DFT results

MgRuCoSi [F-43m], neutral cobalt antisite on the ruthenium site, 32-atom cell; DFT (LDA); electronic density of states near the Fermi level (within about 0.4 eV): 0.611 states/eV per atom
Y6SbP2Se3 [P-1]; BEEF-vdW; electronic density of states near the Fermi level (within about 0.4 eV): 0.336 states/eV per atom
Nb3Se4 [P6_3/m], arsenic-on-niobium substitution, 1 in 12; DFT (r2SCAN); electronic density of states near the Fermi level (within about 0.4 eV): 0.418 states/eV per atom
Mg2Ge [P4/nmm]; SOGGA11; electronic density of states near the Fermi level (within about 0.4 eV): 0.235 states/eV per atom